Simulation summary

At the DFT (r2SCAN) level, an In atom (bonded to 4 O; to 5 O without the defect; 2.88 Å from the defect) at interstitial H (charge -1; as a hydroxyl; nearest metals Zn at 2.4 Å, Zn at 2.5 Å, In at 2.5 Å, In at 2.9 Å and In at 3.3 Å) in In-Ga-Zn oxide (amorphous, 5:1:3 metal atomic ratio) (remark: such values missed their lab check, which had only other elements; a learned potential made the glass; it may ionize in a larger cell; metals trap two of the electrons, and in HSE06 such forms are almost never as stable as charge +1; includes a lasting rearrangement of the glass) shows a C_Q(¹¹⁵In) of -151 MHz and an asymmetry parameter η of the electric field gradient tensor of 0.77.
According to LAK on r²SCAN geometries, an In atom (bonded to 6 O at 2.06 to 2.36 Å) in amorphous InGaZnO₄ (a-InGaZnO₄) (defect-free, quenched sample 8) (remark: such values missed their lab check, which had only other elements; a learned potential made the glass) has a C_Q(¹¹⁵In) of -294 MHz.
At the LAK on r²SCAN geometries level, an In atom (with a share of the trapped electrons; neighbours O at 2.11, 2.15, 2.17 and 2.31 Å; nearest metal In at 2.97 Å; 2.84 Å from the defect) at interstitial H (charge -1; as a hydroxyl; nearest metals In at 2.4 Å, Zn at 2.6 Å, In at 2.8 Å, In at 2.8 Å and In at 3.1 Å) in amorphous In-Ga-Zn oxide (In:Ga:Zn = 4:1:1) (remark: such values missed their lab check, which had only other elements; a learned potential made the glass; metals trap two of the electrons, and in HSE06 such forms are almost never as stable as charge +1; includes a lasting rearrangement of the glass) shows a C_Q(¹¹⁵In) of 287 MHz and an asymmetry parameter η of the electric field gradient tensor of 0.28.
At the DFT (r2SCAN) level, an In atom (bonded to 5 O at 2.06 to 2.29 Å) in In-Ga-Zn oxide (amorphous, 3:1:2 metal atomic ratio) (defect-free, quenched sample 1) (remark: such values missed their lab check, which had only other elements; a learned potential made the glass) shows a C_Q(¹¹⁵In) of -240 MHz and an asymmetry parameter η of the electric field gradient tensor of 0.29.
According to LAK on r²SCAN geometries, an In atom (bonded to 4 O; to 5 O without the defect; 2.58 Å from the defect) at an O vacancy holding one H (charge +1; as H on metal; the missing O was bonded to 4 In; nearest metals In at 2.0 Å, In at 2.5 Å, In at 2.6 Å, In at 3.0 Å and In at 3.7 Å) in amorphous In₂O₃ (a-In₂O₃) (remark: such values missed their lab check, which had only other elements; a learned potential made the glass) has a C_Q(¹¹⁵In) of -303 MHz.
According to DFT (r2SCAN), an In atom (bonded to 5 O; 2.99 Å from the defect) at interstitial H (charge -1; as a hydroxyl; nearest metals Zn at 2.4 Å, Zn at 2.5 Å, In at 2.6 Å, In at 2.8 Å and In at 3.0 Å) in In-Ga-Zn oxide (amorphous, 2:1:1 metal atomic ratio) (remark: such values missed their lab check, which had only other elements; a learned potential made the glass; metals trap two of the electrons, and in HSE06 such forms are almost never as stable as charge +1) has a C_Q(¹¹⁵In) of -119 MHz and an asymmetry parameter η of the electric field gradient tensor of 0.54.
At the LAK on r²SCAN geometries level, an In atom (bonded to 5 O; 2.50 Å from the defect) at interstitial H (charge +1; as a hydroxyl; nearest metals Zn at 2.4 Å, In at 2.5 Å, Ga at 2.5 Å, Ga at 2.5 Å and Zn at 2.6 Å) in In-Ga-Zn oxide (amorphous, 2:1:2 metal atomic ratio) (remark: such values missed their lab check, which had only other elements; a learned potential made the glass) shows a C_Q(¹¹⁵In) of 335 MHz.
According to DFT (r2SCAN), an In atom (bonded to 5 O; 3.41 Å from the defect) at interstitial H (charge +1; as a hydroxyl; nearest metals In at 2.4 Å, In at 2.8 Å, Zn at 2.8 Å, In at 2.8 Å and In at 2.9 Å) in amorphous In-Ga-Zn oxide (In:Ga:Zn = 3:1:1) (remark: such values missed their lab check, which had only other elements; a learned potential made the glass) has a C_Q(¹¹⁵In) of -82 MHz and an asymmetry parameter η of the electric field gradient tensor of 0.50.
At the LAK on r²SCAN geometries level, an In atom (bonded to 5 O; 3.52 Å from the defect) at an O vacancy (charge 0; the missing O was bonded to 1 In and 3 Zn; nearest metals In at 1.5 Å, Zn at 1.5 Å, Zn at 2.4 Å, Zn at 2.9 Å and In at 3.5 Å) in In-Ga-Zn oxide (amorphous, 5:1:6 metal atomic ratio) (remark: such values missed their lab check, which had only other elements; a learned potential made the glass; it may ionize in a larger cell) shows a C_Q(¹¹⁵In) of -143 MHz.
At the HSE06 on r²SCAN geometries level, an In atom (bonded to 5 O; 2.89 Å from the defect) at interstitial H (charge +1; as a hydroxyl; nearest metals Zn at 2.3 Å, Zn at 2.4 Å, Ga at 2.5 Å, In at 2.9 Å and In at 2.9 Å) in In-Ga-Zn oxide (amorphous, 2:1:3 metal atomic ratio) (remark: such values missed their lab check, which had only other elements; a learned potential made the glass) shows a C_Q(¹¹⁵In) of 183 MHz.
According to HSE06 on r²SCAN geometries, an In atom (bonded to 7 O at 2.11 to 2.47 Å) in In-Ga-Zn oxide (amorphous, 2:2:1 metal atomic ratio) (defect-free, quenched sample 2) (remark: such values missed their lab check, which had only other elements; a learned potential made the glass) has a C_Q(¹¹⁵In) of 217 MHz.
According to DFT (r2SCAN), an In atom (bonded to 6 O; 2.94 Å from the defect) at interstitial H (charge +1; as a hydroxyl; nearest metals Zn at 2.4 Å, Zn at 2.5 Å, In at 2.6 Å, In at 2.7 Å and In at 2.9 Å) in non-crystalline In-Zn oxide of metal composition In:Zn = 2:1 (remark: such values missed their lab check, which had only other elements; a learned potential made the glass) has a C_Q(¹¹⁵In) of -283 MHz and an asymmetry parameter η of the electric field gradient tensor of 0.46.